DFT results

ScIn2AlO6 in Cm, neutral In interstitial, 30-atom cell, from the pure elements / SevenNet-l3i5+D3(BJ) (machine-learned potential) / ΔE_f 2.32 eV
(1 1 0)-oriented cubic ordered In0.5Ga0.5 surface in Pm-3m, No. 221, 10.0 Å thick / PBEsol / γ_surf 0.43 J/m²